GaAs(100)-(2×2), ending in As dimers with one H each, surface As atom (bonded to 2 Ga and As; level with the surface's top heavy atom; one of 4 alike) | PBEsol ΔSCF on r²SCAN+rVV10 geometries (remark: its lab check passed, but had no case like this; its calibration, in a metal, may not carry over) | E$_B$(As 3d5/2) (E$_{vac}$ = 0, calibrated to one experimental line) 45.62 eV